{"formula": "dissociative attachment of a free electron to AlOCl (gas phase, products AlCl⁻ and O)", "xc": "ωB97M-V//ωB97X-D3(BJ)", "remark": "not checked against measurements", "thermodynamic threshold energy at 0 K [eV]": 4.16}
{"formula": "gas-phase dissociative ionization e⁻ + TaCl5(SMe2) → TaCl4(SMe2) + Cl⁺ + 2 e⁻", "xc": "r²SCAN-D4//ωB97X-D3(BJ)", "remark": "not checked against measurements", "thermodynamic threshold energy at 0 K [eV]": 16.80}
{"formula": "gas-phase dissociative ionization e⁻ + ZnF(acac) → Zn(acac) + F⁺ + 2 e⁻", "case": "acac: acetylacetonato", "xc": "B2GP-PLYP-D3(BJ)//ωB97X-D3(BJ)", "remark": "not checked against measurements", "thermodynamic threshold energy at 0 K [eV]": 22.66}
{"formula": "dissociative electron ionisation of an isolated AsBr₂ molecule giving neutral AsBr, Br⁺ and 2 outgoing electrons", "xc": "B2GP-PLYP-D3(BJ)//ωB97X-D3(BJ)", "remark": "not checked against measurements", "thermodynamic threshold energy at 0 K [eV]": 14.24}
{"formula": "the gas-phase dissociative ionization e⁻ + AsMe2Ph → AsMePh⁺ + CH3 + 2 e⁻", "xc": "r²SCAN-D4//ωB97X-D3(BJ)", "remark": "not checked against measurements", "thermodynamic threshold energy at 0 K [eV]": 9.63}
{"formula": "dissociative electron ionisation of an isolated GeH(OH)₂ molecule giving neutral Ge(OH)₂, H⁺ and 2 outgoing electrons", "xc": "PBE0-D3(BJ)//ωB97X-D3(BJ)", "remark": "not checked against measurements", "thermodynamic threshold energy at 0 K [eV]": 14.74}
{"formula": "the gas-phase dissociative ionization e⁻ + Sc(OMe) → Sc⁺ + OCH3 + 2 e⁻", "xc": "r²SCAN-D4//ωB97X-D3(BJ)", "remark": "not checked against measurements; an electronic state is unsure", "thermodynamic threshold energy at 0 K [eV]": 10.73}
{"formula": "the gas-phase ion-pair formation e⁻ + OCH3 → HCHO⁺ + H⁻ + e⁻", "case": "parent molecule: methoxy radical", "xc": "r²SCAN-D4//ωB97X-D3(BJ)", "remark": "not checked against measurements", "thermodynamic threshold energy at 0 K [eV]": 11.03}
{"formula": "gas-phase EI fragmentation pathway WF(NH₂) + e⁻ → [WF]⁺ + NH₂ + 2e⁻", "xc": "B2GP-PLYP-D3(BJ)//ωB97X-D3(BJ)", "remark": "not checked against measurements; a ground state's spin is unsure", "thermodynamic threshold energy at 0 K [eV]": 12.55}
{"formula": "dissociative electron ionisation of an isolated AlClBr molecule giving neutral AlCl, Br⁺ and 2 outgoing electrons", "xc": "PBE0-D3(BJ)//ωB97X-D3(BJ)", "remark": "not checked against measurements", "thermodynamic threshold energy at 0 K [eV]": 14.22}
{"formula": "electron-impact ion-pair formation from gas-phase Hf(NCO) giving Hf⁺ + NCO⁻", "xc": "ωB97M-V//ωB97X-D3(BJ)", "remark": "not checked against measurements; spin-contaminated; an atom's spin-orbit lowering may be too small", "thermodynamic threshold energy at 0 K [eV]": 8.21}
{"formula": "gas-phase dissociative electron attachment e⁻ + Si(NHtBu) → Si⁻ + NHtBu", "xc": "CCSD(T)//ωB97X-D3(BJ)", "remark": "not checked against measurements", "thermodynamic threshold energy at 0 K [eV]": 2.77}
{"formula": "gas-phase dissociative electron attachment e⁻ + Ir(CNMe) → Ir + CNMe⁻ (as loosely held pieces)", "case": "CNMe: methyl isocyanide", "xc": "B2GP-PLYP-D3(BJ)//ωB97X-D3(BJ)", "remark": "not checked against measurements", "thermodynamic threshold energy at 0 K [eV]": 3.14}
{"formula": "gas-phase dissociative electron attachment e⁻ + Si(CH2SiMe3)Cl3 → Si(CH2SiMe3)Cl2⁻ + Cl", "xc": "B2GP-PLYP-D3(BJ)//ωB97X-D3(BJ)", "remark": "not checked against measurements", "thermodynamic threshold energy at 0 K [eV]": 2.56}
{"formula": "gas-phase OH⁺ formation via e⁻ + GeF(OH) → GeF + OH⁺ + 2e⁻", "xc": "B2GP-PLYP-D3(BJ)//ωB97X-D3(BJ)", "remark": "not checked against measurements", "thermodynamic threshold energy at 0 K [eV]": 17.55}
{"formula": "dissociative attachment of a free electron to TiCl₃(OH) (gas phase, products TiCl₂(OH)⁻ and Cl)", "xc": "B2GP-PLYP-D3(BJ)//ωB97X-D3(BJ)", "remark": "not checked against measurements; a structure keeps a stray imaginary mode", "thermodynamic threshold energy at 0 K [eV]": 2.70}
{"formula": "gas-phase ion-pair formation e⁻ + GaCl3(OMe2) → GaCl2(OMe2)⁺ + Cl⁻ + e⁻", "xc": "ωB97M-V//ωB97X-D3(BJ)", "remark": "not checked against measurements", "thermodynamic threshold energy at 0 K [eV]": 7.41}
{"formula": "dissociative electron attachment to gas-phase Pt(PF₃)₂ producing Pt(PF₃)⁻ and PF₃", "xc": "PBE0-D3(BJ)//ωB97X-D3(BJ)", "remark": "not checked against measurements", "thermodynamic threshold energy at 0 K [eV]": 0.66}
{"formula": "gas-phase SH⁺ formation via e⁻ + TiH₃(SH) → TiH₃ + SH⁺ + 2e⁻", "xc": "B2GP-PLYP-D3(BJ)//ωB97X-D3(BJ)", "remark": "not checked against measurements", "thermodynamic threshold energy at 0 K [eV]": 13.61}
{"formula": "gas-phase dissociative electron attachment e⁻ + ZnEt(OH) → Zn(OH) + C2H5⁻", "xc": "PBE0-D3(BJ)//ωB97X-D3(BJ)", "remark": "not checked against measurements", "thermodynamic threshold energy at 0 K [eV]": 3.24}
{"formula": "gas-phase dissociative ionization e⁻ + SiMe3(CH2tBu) → SiMe3 + CH2tBu⁺ (rearranged) + 2 e⁻", "xc": "ωB97M-V//ωB97X-D3(BJ)", "remark": "not checked against measurements", "thermodynamic threshold energy at 0 K [eV]": 10.23}
{"formula": "gas-phase EI fragmentation pathway Co(CO)₃(NO) + e⁻ → [Co(CO)₃]⁺ + NO + 2e⁻", "xc": "B2GP-PLYP-D3(BJ)//ωB97X-D3(BJ)", "remark": "not checked against measurements", "thermodynamic threshold energy at 0 K [eV]": 8.84}
{"formula": "gas-phase dissociative ionization e⁻ + FeCp(CO)2 → Fe(CO)2⁺ + Cp + 2 e⁻", "xc": "r²SCAN-D4//ωB97X-D3(BJ)", "remark": "not checked against measurements", "thermodynamic threshold energy at 0 K [eV]": 11.10}
{"formula": "Cl⁻ production by DEA to gas-phase IrOCl with IrO as the neutral fragment", "xc": "r²SCAN-D4//ωB97X-D3(BJ)", "remark": "not checked against measurements; a ground state's spin is unsure", "thermodynamic threshold energy at 0 K [eV]": 0.75}